Al2PSb (space group Pmn21) was studied in DFT-PBEsol, where its calculated lowest direct bandgap equals 0.389 eV.

Within DFT-PBEsol, TlSe-type thallium indium ditelluride is found to have a calculated lowest direct bandgap of 0.392 eV.